solid Ti(C5H5)(NMe2)2Cl, molecular crystal, SG P21/c, 4 f.u./primitive cell by rev-vdW-DF2 → Ti-Cl bond length (avg.) 2.348 Å, Ti-N bond length (avg.) 1.909 Å, Ti-C bond length (avg.) 2.383 Å, intermolecular d_min(Cl···H) 2.60 Å, shortest intermolecular d(H···H) 2.13 Å, intermolecular d_min(C···H) 2.71 Å